Ti(C6H6)2 adsorbed on Si/Ti-terminated Ti5Si3(0001) was studied in detailed balance with unit sticking on r2SCAN+rVV10//rev-vdW-DF2 (remark: the same calculation in rev-vdW-DF2 missed its lab check on binding energies; run without spin, with rev-vdW-DF2's change with spin added), where its desorption rate constant at 200 °C, log10(k/s⁻¹) equals -9.8, its desorption rate constant at 300 °C, log10(k/s⁻¹) equals -4.8 and its desorption rate constant at 400 °C, log10(k/s⁻¹) equals -1.3.